Simulation summary

Crystal; System; Theory; Shortest F_ads–Ni_surf bond distance [Å]; Maximum change in Mo–F bond length upon adsorption [Å]
MoF6 on clean Ni(111); molecular adsorption, coverage 1.20 nm⁻²; r2SCAN+rVV10; 1.99; 0.165